DFT results

We ran GGA-PBE on alpha-LiAlO$_2$ (remark: without LO-TO splitting) and found that its highest zone-center phonon frequency is 703 cm⁻¹.
When HfSnSi$_2$O$_8$ (Pmmm) is calculated with GGA-PBE, the theoretical band gap is 1.98 eV.